Simulation summary

AlPSSe3 (space group P1, triclinic) by HSE06 (remark: doubtful) → hole effective mass (harmonic mean over directions) 0.848 m_e
Zn5Se4Te (space group I-4m2), +2% biaxial strain in the (100) plane by PET-OMAD-S+D3(BJ) (machine-learned potential) → strain energy E_s 6.499 meV atom⁻¹, ⟨σ_∥⟩ (tension positive) 2.267 GPa
Sc2NbPt6Ni3 (space group C2/m) by PBEsol → density of states N(E) averaged over approximately E_F ± 0.4 eV 0.492 states/eV per atom, modulus of rigidity (Hill average) 110.4 GPa, Hill-averaged Young's modulus 284.8 GPa, highest zone-center phonon frequency of the computed cell 280.0 1/cm, energy relative to the composition-weighted average of ScPt2Ni and NbPt2Ni in their P4/mmm forms -76.32 meV atom⁻¹, Poisson's ratio (Voigt–Reuss–Hill average) 0.290
LiYS2 (space group R-3m) by LDA → V/N 19.0 Å3/atom
intermetallic FePdPt2 (space group P4/mmm, tetragonal), -1.5% uniaxial deformation along [110] by PBEsol (remark: without LO-TO splitting) → highest-frequency Γ mode without LO–TO splitting 221 1/cm
yttrium silver gold sulfide (Y2AgAuS4) (space group Pm, monoclinic) by HISS (remark: doubtful: the cell and its end members may not have kept one structure) → energy relative to the composition-weighted average of YAgS2 and YAuS2 in their P2/m forms 3.188 meV atom⁻¹
cesium strontium calcium hydride (Cs2SrCaH6) (space group Fm-3m, cubic) by BEEF-vdW → E_f -0.43 eV per atom
magnesium zirconium oxide (Mg6ZrO8) (space group Fm-3m, cubic) by HSE06+BSE → binding energy of the first direct exciton 1.769 eV, energy of the lowest optically active exciton 4.623 eV, refractive index n at 589 nm with electron-hole interaction 1.842
B3PAsSb (space group P3m1, trigonal) by HSE06 → theoretical bandgap energy 1.13 eV
beryllium osmium germanide (BeOsGe) (space group I4mm, tetragonal) by r2SCAN (remark: without LO-TO splitting) → highest-frequency Γ mode without LO–TO splitting 487 1/cm
potassium tantalum niobium oxide (K2TaNbO6) (space group Imm2, orthorhombic) by r2SCAN+D3(BJ) → highest zone-center phonon frequency of the computed cell 924.1 1/cm
CaCdBr2 (space group R-3m) by HSE06 → E_f -1.53 eV per atom
strontium magnesium oxide (SrMg3O4) (space group Cmmm, orthorhombic) by r2SCAN → V/N 11.3 Å3/atom
black phosphorus (P) by HSE06+D3(BJ) → theoretical bandgap energy 0.00 eV; vs measured: band gap 0.3 eV (black phosphorus, bulk)
TiSn3Se8 (space group P2/m) by HSE06+D3(BJ) → E_f -0.61 eV per atom
Sb2S3 (space group P21/m, monoclinic), at the lattice parameters of Sb2Se3 by HSE06 → theoretical bandgap energy 1.23 eV; vs measured: unstrained Sb2S3 (orthorhombic, Pnma): band gap 1.72 eV (298 K, direct)